Calculated properties

- Pt<sub>2</sub>NbAl in P4/mmm, No. 123: DFT-r2SCAN average net Bader charge per Pt atom -1.66 e, average net Bader charge per Nb atom 1.11 e, average net Bader charge per Al atom 2.21 e
- MgSn5 in C2/m: DFT-r2SCAN average net Bader charge per Mg atom 1.42 e, average net Bader charge per Sn atom -0.28 e
- SrCaRu<sub>2</sub>Si<sub>2</sub> in P4mm, No. 99: DFT-r2SCAN average net Bader charge per Sr atom 1.30 e, average net Bader charge per Ca atom 1.32 e, average net Bader charge per Ru atom -1.05 e, average net Bader charge per Si atom -0.26 e
- Na<sub>2</sub>ZnHf<sub>2</sub>Se<sub>6</sub> in C2/m, No. 12: r2SCAN+rVV10 average net Bader charge per Na atom 0.86 e, average net Bader charge per Zn atom 0.93 e, average net Bader charge per Hf atom 2.13 e, average net Bader charge per Se atom -1.15 e
- FrPb<sub>2</sub>F<sub>5</sub> in I4/mmm, No. 139: r2SCAN+rVV10 average net Bader charge per Fr atom 0.93 e, average net Bader charge per Pb atom 1.56 e, average net Bader charge per F atom -0.81 e
- Na<sub>2</sub>CeSnSe<sub>4</sub> in P2/m, No. 10: r2SCAN+rVV10 average net Bader charge per Na atom 0.85 e, average net Bader charge per Ce atom 1.82 e, average net Bader charge per Sn atom 1.09 e, average net Bader charge per Se atom -1.15 e
- Ca<sub>3</sub>MgAl<sub>8</sub> in R3m, No. 160: DFT-r2SCAN average net Bader charge per Ca atom 1.26 e, average net Bader charge per Mg atom 1.49 e, average net Bader charge per Al atom -0.66 e
- Na3ScF6 in P21/c: DFT-r2SCAN average net Bader charge per Na atom 0.91 e, average net Bader charge per Sc atom 2.23 e, average net Bader charge per F atom -0.82 e
- YRhAgIn in F-43m: DFT-r2SCAN average net Bader charge per Y atom 1.68 e, average net Bader charge per Rh atom -1.23 e, average net Bader charge per Ag atom -0.61 e, average net Bader charge per In atom 0.16 e
- Ca<sub>2</sub>RhIr<sub>3</sub>P<sub>4</sub> in P-4m2, No. 115: DFT-r2SCAN average net Bader charge per Ca atom 1.41 e, average net Bader charge per Rh atom -0.20 e, average net Bader charge per Ir atom -0.63 e, average net Bader charge per P atom -0.18 e
- RbCaPuBr<sub>6</sub> in P-31c, No. 163: r2SCAN+U average net Bader charge per Rb atom 0.88 e, average net Bader charge per Ca atom 1.57 e, average net Bader charge per Pu atom 1.96 e, average net Bader charge per Br atom -0.74 e
- Ti<sub>2</sub>VSb in Ama2, No. 40: DFT-r2SCAN average net Bader charge per Ti atom 0.78 e, average net Bader charge per V atom 0.12 e, average net Bader charge per Sb atom -1.67 e